First-principles data

Measurements on HfO2 (monoclinic, P21/c) find a band gap of 5.7 eV. r²SCAN predicts that trigonal HfO₂ (space group P3₂21) has a theoretical bandgap of 5.0 eV.

PBE predicts that wurtzite AlN ([0001], [11̄00] shear strain component = +1.2%) has an elastic strain energy of 0.534 meV/atom and a shearing stress (τ) of 1.345 GPa.

SCAN gives triclinic Sc₂InGaAl₂N₆ (space group P1) (remark: doubtful: it includes the strain energy of another functional's geometry) an energy measured from that of the C2 ordering with an unlike-pair fraction of 71% of -3.922 meV/atom.

LDA gives tetragonal ordered Sr₀.₅Ca₀.₅SnO₃ (space group I4̄2m) a wavenumber of the lowest-lying optical phonon at the Brillouin zone centre (negative if imaginary) of -145.8 cm⁻¹.

PBEsol gives Na2TaNbO6 (space group Pmm2) (remark: without LO-TO splitting) a highest Γ-point phonon frequency of 879 cm⁻¹.

PBE gives rhombohedral TaV₃N₄ (space group R3̄m) a theoretical density of 8.697 g/cm^3, an average nearest-neighbor distance ⟨d_NN⟩ of 2.090 Å, a unit cell dimension a of 2.977 Å, a cell length c of 29.10 Å and an average of the 6 shortest interatomic distances from the V site of 2.080 Å.

PBE predicts that orthorhombic PtNiSi₂ (space group Pmn2₁) has a theoretical bandgap of 0.0 eV.

r²SCAN gives orthorhombic MnCoNi₂ (space group Pmmm) (-2.4% equibiaxial strain in (001), other strain components zero) (remark: not the ground state) an electronic density of states near the Fermi level (within about 0.2 eV) of 0.503 states/eV per atom, an average Fermi velocity of 4.545 10⁵ m/s, a spin polarization ratio near the Fermi energy of -47.19 % and a highest spin magnetic moment among all atomic sites of 3.476 μB.

PBEsol gives HfZr2SnO8 (space group P-4m2) an atomic volume of 11 Å³/atom.

HSE06@PBE predicts that berlinite-type BPO₄ ((0001)-plane biaxial strain: +1%) has a theoretical bandgap of 9.2 eV.

PBEsol gives orthorhombic Ru₃Ir (space group Imm2) ((100)-plane biaxial strain: +1.6%) a longest Ru bond length in the first coordination shell of 2.728 Å and a strain perpendicular to the (100) plane of -0.921 %.

LDA predicts that trigonal Cs₄WTeO₆ (space group P3) has a modulus of rigidity (Hill average) of 5.47 GPa, a Hill-averaged Young's modulus of 15.35 GPa, a stiffness matrix element C11 of 43.26 GPa, a stiffness matrix element C12 of 23.44 GPa and a stiffness matrix element C13 of 17.72 GPa.

PBEsol predicts that tetragonal KSbF₆ (space group P4₂/mcm) (pressurized to 10 GPa) has a dilatation ΔV/V of -20.57 %.

PET-OMat-S (machine-learned potential) gives rhombohedral NiCu₃Al (space group R3m) a wavenumber of the lowest-lying optical phonon at the Brillouin zone centre (negative if imaginary) of 75.95 cm⁻¹.

PBEsol gives rhombohedral In₃Al₂NP₄ (space group R3m) a formation energy of -0.2 eV atom⁻¹.

PBEsol predicts that tetragonal HfVN₂ (space group P4/mmm) (remark: not the ground state; doubtful: it includes the strain energy of another functional's geometry) has a formation energy of -1.4 eV atom⁻¹.

SevenNet-l3i5 (machine-learned potential) predicts that trigonal TlIn₂P₃ (space group P3m1) (+3% uniaxial deformation along [11̄00]) has an atomic volume of 27 Å³/atom.

When W2B (I4/mcm) is measured, the formation enthalpy is -65.3 kJ/mol (tetragonal C16 CuAl2-type, 298 K). revTPSS predicts that tetragonal W₂B (space group I4/mcm) (remark: doubtful: it includes the strain energy of another functional's geometry) has a formation energy of -0.3 eV atom⁻¹.

MACE-MPA-0 (machine-learned potential) gives trigonal Ga₂AlN₃ (space group P3m1) (P3m1 site ordering, fraction of unlike pairs = 17%) an energy measured from that of the P3m1 ordering with an unlike-pair fraction of 33% of -1.589 meV/atom.

PBEsol predicts that tetragonal RuCoPdSi₆ (space group I4mm) (remark: doubtful: it includes the strain energy of another functional's geometry) has a formation energy of -0.4 eV atom⁻¹.

MACE-MPA-0 (machine-learned potential) gives orthorhombic Pb₂TiNbO₆ (space group Amm2) (remark: doubtful: it relaxed to a cell whose proportions differ from the given one's by over 8%) an atomic volume of 14 Å³/atom.

PBEsol predicts that monoclinic PbSbS₂Br (space group C2/m) (-1% uniaxial deformation along [100]) (remark: doubtful) has a directionally averaged hole effective mass (harmonic mean) of 0.658 mₑ.

PBE+D3(BJ) gives hexagonal MoSSe (space group P6̄m2) an atomic volume of 18 Å³/atom.

PBE gives Fe20B6Sn3 (space group Fm-3m) an atomic volume of 11 Å³/atom.